{"formula": "rubidium potassium fluoride Rb₂KF₃", "sg": "Immm", "xc": "r²SCAN", "electron mass (along a) [m_e]": 0.50, "electron mass (along b) [m_e]": 0.51, "electron mass (along c) [m_e]": 0.51}
{"formula": "lithium plutonium iodide LiPuI₃", "sg": "P2₁/m", "xc": "r²SCAN+rVV10", "electron mass (along b) [m_e]": 8.1, "electron mass (at 8° from [101]) [m_e]": 27}
{"formula": "barium zinc titanium selenide BaZnTiSe₄", "sg": "P4/nbm", "xc": "r²SCAN+rVV10", "electron mass (in the ab plane) [m_e]": 2.1, "electron mass (along c) [m_e]": 0.79}
{"formula": "CaAl12O19", "sg": "P63/mmc", "xc": "r²SCAN", "electron mass (in the ab plane) [m_e]": 0.42, "electron mass (along c) [m_e]": 0.54}
{"formula": "Cs₂VIBr₅", "sg": "I4mm", "xc": "r²SCAN+U+rVV10", "electron mass (in the ab plane) [m_e]": 1.7, "electron mass (along c) [m_e]": 3.6}
{"formula": "bismuth nickel manganese oxide", "sg": "P2₁/c", "xc": "r²SCAN+U", "electron mass (at 21° from the normal to the bc plane) [m_e]": 0.59, "electron mass (along b) [m_e]": 0.70, "electron mass (at 21° from c) [m_e]": 1.0}
{"formula": "Cd(HSO₄)₂", "sg": "P2₁/c", "xc": "r²SCAN+rVV10", "electron mass (at 11° from a) [m_e]": 0.54, "electron mass (at 11° from the normal to the ab plane) [m_e]": 0.67, "electron mass (along b) [m_e]": 0.74}
{"formula": "lithiophilite (lithium manganese(II) phosphate)", "xc": "r²SCAN+U", "electron mass (along a) [m_e]": 0.52, "electron mass (along b) [m_e]": 0.53, "electron mass (along c) [m_e]": 0.61}